DFT results

Crystal & Symmetry & Case & Theory & Remark & Result & measured \\
\hline
Ag2ThBa2Se5 & C2/m & (010) slab, 4.3 Å thick film & MS1 & doubtful: it includes the strain energy of another functional's geometry & γ_surf 0.44 J/m² & - \\
AlPtHf & P-62m & Co_Pt (next to 3 Al and 6 Hf), 1-in-9 replacement & MACE-MPA-0 (machine-learned potential) & - & substitution energy E_sub 1.53 eV & - \\
CrTlF6 & R-3 & neutral V_F, periodic cell with 32 atoms & HSE06 & doubtful & calculated widest DOS gap near the Fermi level E_F 1.372 eV & - \\
Al6Ni3Co2Ru & P2/m & (100) slab, 12.1 Å thick film & PBEsol & - & calculated bandgap 0.00 eV & - \\
SnCo & P6_3/mmc & - & r2SCAN & - & enthalpy of formation 0.17 eV per atom & SnCo (P6/mmm): formation enthalpy = -7 kcal/mol (298 K) \\
AlIn4P2Sb3 & Imm2 & - & PET-OMat-S (machine-learned potential) & - & Debye temperature (elastic) 231.5 K & - \\
NaKTeBr6 & P312 & (11-20) slab, 14.7 Å thick film & HSE06 & - & calculated bandgap 2.11 eV & - \\
ZnSeF & C2 & (100) slab, 6.8 Å thick film & HSEsol & doubtful: it includes the strain energy of another functional's geometry & γ_surf 0.13 J/m² & - \\
Ti5Mo3Al4N4 & P3m1 & Ga substituting for Al (site 3 of 4), 25% Ga & TASK & - & DOS within ~0.4 eV of E_F 0.484 states/eV per atom & - \\
Ca8Al11NiO26 & P-4 & - & DD-RSH-CAM & - & calculated widest DOS gap near the Fermi level E_F 7.476 eV; calculated occupied-unoccupied gap 7.476 eV; largest on-site spin moment 2.444 μB & - \\
ordered Sn0.25Ge0.75 & R3m & (11-20) slab, H-terminated 8.3 Å slab & LDA & - & CBM depth below vacuum 3.73 eV & - \\
AlCuSeTe & Cc & (010) slab, 4.1 Å thick film & r2SCAN & - & γ_surf 0.34 J/m² & - \\
Heusler Mn2VAl & Fm-3m & - & mBEEF & doubtful & DOS within ~0.4 eV of E_F 0.562 states/eV per atom; spin polarization near the Fermi level -88.71 %; largest on-site spin moment 1.764 μB & ordered moment = 1.5 μB (L21, for Mn, 298 K, neutron powder diffraction) \\
AgRbO2 & C2/c & (100) slab, 6.5 Å thick film & MACE-MPA-0+D3(BJ) (machine-learned potential) & - & γ_surf 0.34 J/m² & - \\
SnW2S4Se2 & - & Cl_Se (next to 1 Sn and 2 W) in a sheet, Cl doping level: 16.7% & r2SCAN & doubtful & workfunction 5.05 eV & - \\
ordered WSe1.5Te0.5 & Pmm2 & - & HSE06 & - & calculated widest DOS gap near the Fermi level E_F 1.295 eV; calculated occupied-unoccupied gap 1.295 eV & - \\
AlMn3V2 & P4/mmm & (101) slab, 8.2 Å thick film & r2SCAN & doubtful & calculated bandgap 0.00 eV & - \\
Cu2AgPt & P4/mmm & (110) slab, 5.9 Å thick film & HISS & doubtful & DOS within ~0.2 eV of E_F 0.253 states/eV per atom & - \\
ZnTi4N2 & Cmcm & neutral C_i, 42-atom cell, chemical potentials of the pure elements & r²SCAN+D3(BJ) & - & formation energy E_f 1.13 eV & - \\
InNi6V & P4/mmm & - & PBEsol & doubtful: the average over energy may be far from the value at the Fermi level itself, and can even change the other way & DOS within ~0.4 eV of E_F 0.677 states/eV per atom & - \\
Ga4IrRu2Sr & R-3m & Ni_Ir, 1-in-4 replacement & PET-OMat-S (machine-learned potential) & - & substitution energy E_sub 0.01 eV & - \\
Y3AsS2 & Immm & (100) surface, 3.9 Å film & r2SCAN & - & γ_surf 1.20 J/m² & - \\
AlGa4P3Sb2 & Cm & (010) slab, 6.1 Å thick film & r2SCAN & - & γ_surf 0.75 J/m² & - \\
Cs2CuAuI6 & I4/mmm & (100) surface, 16.1 Å film & vdW-DF2 & - & CBM depth below vacuum 5.08 eV & - \\